{"compound": "Rb2ZnGaAs2Br", "space_group": "I-4m2, #119", "method": "r²SCAN", "mass per unit volume [g/cm³]": 4.57, "energy above the lowest-energy combination of other phases [meV atom⁻¹]": 27, "cohesive energy [eV/atom]": 2.76}
{"compound": "Chevrel-phase ThMo6S8", "method": "r²SCAN", "volume per atom [Å³ per atom]": 18}
{"compound": "AgGeSbSe3", "space_group": "Cc, #9", "method": "r²SCAN", "volume per atom [Å³ per atom]": 26}
{"compound": "Ti3Ag3C2", "space_group": "R-3m, #166", "method": "r²SCAN", "electron-phonon resistivity at 300 K along the direction of highest conductivity [micro-ohm cm]": 13.66, "maximum-to-minimum directional resistivity ratio": 2.35, "phonon-limited resistivity at 77 K from the Ziman formula (r2SCAN) [micro-ohm cm]": 2.16, "r2SCAN relative temperature coefficient of the electron-phonon resistivity, d(ln ρ)/dT, at 300 K [% per K]": 0.420, "r2SCAN Drude scattering time τ at 300 K [fs]": 26.9, "ħω_p (r²SCAN) [eV]": 3.28}
{"compound": "AgTaO3 (silver tantalate)", "space_group": "R-3, #148", "method": "r²SCAN", "high-frequency dielectric constant ε_∞ (r2SCAN)": 4.63}
{"compound": "NiGaAlO4", "space_group": "P4122, #91", "method": "r2SCAN+U+rVV10", "total magnetic moment per atom [μB per atom]": 0.0}
{"compound": "NiTeSe", "space_group": "Pnma, #62", "method": "GGA-PBEsol", "total magnetic moment per atom [μB per atom]": 0.0}
{"compound": "Bi2Ti2O7 (bismuth pyrotitanate)", "space_group": "Ima2, #46", "method": "r2SCAN+rVV10", "mass per unit volume [g/cm³]": 7.35, "energy above the lowest-energy combination of other phases [meV atom⁻¹]": 23, "cohesive energy [eV/atom]": 5.65}
{"compound": "Ta2O3F3", "space_group": "C2/c, #15", "method": "r2SCAN, from the Fermi surface", "direction-averaged plasma frequency [eV]": 3.23}
{"compound": "Ag3CuO4", "space_group": "C2/c, #15", "method": "r2SCAN+U", "shear modulus [GPa]": 27, "Young's modulus (Y) [GPa]": 74}
{"compound": "Hg (elemental mercury)", "space_group": "Immm, #71", "method": "r²SCAN", "mass per unit volume [g/cm³]": 12.68, "cohesive energy [eV/atom]": 0.47, "DOS at the Fermi level [per eV per atom]": 0.265, "experimental value": "Hg (solid, R-3m): density 14.19 g/cm³ (frozen solid), cohesive energy 68 kJ/mol, or 0.705 eV per atom"}
{"compound": "Zn5Si3P6Te2", "space_group": "I-43m, #217", "method": "r2SCANh", "ΔE_f [eV/atom]": -0.4}
{"compound": "SmNi2B2C", "space_group": "I4/mmm", "method": "r²SCAN", "mass per unit volume [g/cm³]": 7.56, "energy above the lowest-energy combination of other phases [meV atom⁻¹]": -37, "DOS at the Fermi level [per eV per atom]": 0.41}
{"compound": "NO2F (nitryl fluoride)", "space_group": "Cmcm, #63", "method": "r2SCAN+rVV10", "volume per atom [Å³ per atom]": 13}
{"compound": "Be12SiB6", "space_group": "Pmm2, #25", "method": "r2SCAN, for the best-conducting or the mean polarisation", "lowest plasmon resonance energy (max-conductivity or avg. polarization) [eV]": 2.13}
{"compound": "Li2Zn4O5", "space_group": "I-4, #82", "method": "r²SCAN", "shear modulus [GPa]": 50, "Young's modulus (Y) [GPa]": 131}
{"compound": "Cu5Te4", "space_group": "Pmm2, #25", "method": "r²SCAN", "root mean square Fermi velocity [10⁵ m/s]": 5.63, "unscreened plasma frequency along a [eV]": 4.61, "plasma frequency ω_p along b [eV]": 4.51, "c-axis plasma frequency [eV]": 2.49}
{"compound": "AgPbBiSe3", "space_group": "Imm2, #44", "method": "HSE", "remark": "without spin-orbit coupling", "computed band gap E_g [eV]": 0.2, "experimental value": "AgPbBiSe3 (cubic, Fm-3m): band gap 0.48 eV"}
{"compound": "Ag2InGaTe4", "space_group": "I-4, #82", "system": "temperature: 900, bands: hse06, carriers: holes, doping: 19", "method": "strained cells' stresses (r2SCAN+rVV10)", "longitudinal elastic modulus (AMSET input) [GPa]": 67}
{"compound": "CuBe4CoO6", "space_group": "R-3m, #166", "method": "r2SCAN+U", "volume per atom [Å³ per atom]": 8}
{"compound": "CdSn4Te5", "space_group": "P3m1, #156", "method": "a fit to the RPA's screening (on r2SCAN's bands)", "screening parameter [Å⁻¹]": 1.14}
{"compound": "Y3MnNi8", "space_group": "R3m, #160", "method": "r²SCAN", "volume per atom [Å³ per atom]": 14}
{"compound": "CsAgCuNbTe4", "space_group": "Ama2, #40", "method": "HSE", "computed direct band gap [eV]": 1.68, "computed band gap with SOC [eV]": 1.63}
{"compound": "Na4Fe3NiAs4", "space_group": "P-42m, #111", "system": "double counting: fixed, bands: r2scan, kelvin: 600, wavelength: 5000", "method": "r2SCAN+DMFT at 600 K with no U on the anions and a fixed double counting, paramagnetic, from the conductivity under 0.5 eV", "remark": "as a metal, which may be false", "effective plasma frequency ω_p from the DMFT optical spectral weight below 0.5 eV [eV]": 2.57}
{"compound": "Si2AsP", "space_group": "R3m", "method": "r2SCAN+rVV10", "total magnetic moment per atom [μB per atom]": 0.0}
{"compound": "La3ThSi8", "space_group": "P6/mmm, #191", "method": "r²SCAN", "volume per atom [Å³ per atom]": 21}
{"compound": "Mg2Pd(11-22) surface", "space_group": "P6222, #180", "method": "r²SCAN", "E_surf [J/m^2]": 1.0}
{"compound": "Pr3Os4Al12", "space_group": "P63/mmc, #194", "method": "r²SCAN", "ΔE_f [eV/atom]": -0.6}
{"compound": "LaBi2Te4I", "space_group": "P3m1, #156", "system": "carriers: electrons", "method": "HSE06 with spin-orbit coupling where it matters, at 300 K", "electron density-of-states effective mass (HSE06) [m₀]": 0.40}
{"compound": "MnPd2F6", "space_group": "C2/m, #12", "method": "r2SCANh", "largest site-resolved magnetic moment [Bohr magnetons]": 4.18, "saturation magnetic polarisation J_s [T]": 0.00, "energy gain of the FM state over the most stable alternative spin configuration [meV per magnetic atom]": -52}
{"compound": "Ba3Ru2O10", "space_group": "Cm", "method": "Boltzmann equation in r2SCAN", "remark": "without scattering by spins", "lattice thermal conductivity anisotropy ratio κ_max/κ_min at 300 K (BTE, r2SCAN)": 1.15, "minimum principal component of κ_ph(300 K) from the BTE at the r²SCAN level [W/m·K]": 0.58, "κ_l,avg (300 K, phonon BTE, r2SCAN) [W/m·K]": 0.62}
{"compound": "Cs3KO", "space_group": "P63/mmc, #194", "method": "r²SCAN", "mass per unit volume [g/cm³]": 2.70, "energy above the lowest-energy combination of other phases [meV atom⁻¹]": 137, "cohesive energy [eV/atom]": 1.72}